Simulation summary

gas-phase dissociative electron capture by SiF3(hmds) giving SiF3⁻ and a neutral hmds radical, hmds: bis(trimethylsilyl)amido by r²SCAN-D4//ωB97X-D3(BJ) (remark: not checked against measurements) → thermochemical threshold energy at 0 K 2.87 eV
gaseous AlClI, name: chloroiodoaluminium by binary-encounter-Bethe (BEB) theory on G0W0 levels//ωB97X-D3(BJ) (remark: not checked against measurements) → electron-impact ionization rate coefficient (Maxwellian electrons, kT = 2 eV) 6e-16 m³/s, electron-impact ionization rate coefficient (Maxwellian electrons, kT = 3 eV) 4.3e-15 m³/s, electron-impact ionization rate coefficient (Maxwellian electrons, kT = 5 eV) 2.4e-14 m³/s, electron-impact ionization rate coefficient (Maxwellian electrons, kT = 10 eV) 1.1e-13 m³/s